{"formula": "Ga2Se3S2", "sg": "Cm, #8", "xc": "DFT-LDA", "remark": "doubtful: it includes the strain energy of another functional's geometry", "ΔE_mix vs. I4/m Ga2Se5 and I4/m Ga2S5 [meV/atom]": 3.512}
{"formula": "Ga2Se2S3", "sg": "Cm, #8", "xc": "PET-MAD-S 1.6 (machine-learned potential)", "remark": "doubtful: the cell and its end members may not have kept one structure", "ΔE_mix vs. I4/m Ga2Se5 and I4/m Ga2S5 [meV/atom]": -56.72}